Simulation summary

We ran PBEsol+D3(BJ) on ordered Mg0.5Zn0.5O (space group R3m, no. 160) (+2.4% biaxial strain parallel to (0001)) and found that its volume is 12 Å³ per atom. We ran rev-vdW-DF2 on MoReS4 (space group R3m, no. 160) (pressure: 1.5 GPa) and found that its density of states within about 0.2 eV of the Fermi level is 0.645 states/eV per atom. When Ge4SSeTe2 (space group Pm, no. 6) (+1.12% [100]/[010] shear strain) is calculated with GLLB-SC, the mean electron effective mass is 0.32 electron masses. We ran MACE-MPA-0 (machine-learned potential) on KNa2AuO2 (space group Imm2, no. 44) (remark: without LO-TO splitting) and found that its highest zone-center phonon frequency is 624 cm⁻¹. When GeSi3O8 (space group Cmmm) is calculated with PET-OMAD-S (machine-learned potential), the volume is 8 Å³ per atom. When CrWSb2 (space group P-3m1, no. 164) is calculated with MACE-MPA-0 (machine-learned potential) (remark: doubtful: it relaxed to a cell whose proportions differ from the given one's by over 8%), the bulk modulus is 82 GPa. When CaTi2O4 (space group Cmcm) (+1.6% uniaxial strain along [010]) is calculated with PBE, the longest distance from Ti to its first shell of neighbours is 2.130 Å and the mean transverse strain is -0.482 %. We ran PBEsol on Cd3F2Br4 (space group I4/mmm, no. 139) ((001) plane strained biaxially by +2.4%, remaining dimensions unchanged) (remark: without LO-TO splitting) and found that its highest zone-center phonon frequency is 469 cm⁻¹.